Calculated properties

H$_{3}$AsO$_{3}$ (R3, rhombohedral) / hybrid DFT (HSE06) / calculated least direct gap 6.47 eV
ThSiH (Cmcm) / DFT (r2SCAN) / phonon-limited resistivity at 300 K 19.6 μΩ cm
LiGaO$_{2}$ (Pmc2$_{1}$, orthorhombic) / hybrid DFT (HSE06) / calculated band gap 4.94 eV; vs observed: LiGaO2 (orthorhombic, Pna21): band gap 5.6 eV
SbPoCl (P6$_{3}$mc, hexagonal) / HSE06+D3 / magnetic moment 0.00 μB per atom
In$_{2}$SiF$_{6}$ (Fm-3m, cubic) / r2SCAN+rVV10 / change of the mean refractive index with pressure 24.74 10⁻³ per GPa / largest stress-optic coefficient 53.98 per TPa / largest acousto-optic figure of merit for longitudinal sound 45.45 10⁻¹⁵ s³/kg / largest Brillouin figure n⁷p²/ρv 375 10⁻⁹ m² s/kg
anti-K2NiF4-type Ca$_{4}$Sb$_{2}$O / r2SCAN+rVV10, averaged at 300 K / mean hole mass 0.47 mₑ
RaBaH3 (P21/m) / DFT (r2SCAN) / calculated band gap 0.00 eV
VMoSi$_{4}$ (P4/mmm, tetragonal) / DFT (r2SCAN) / formation energy -0.43 eV per atom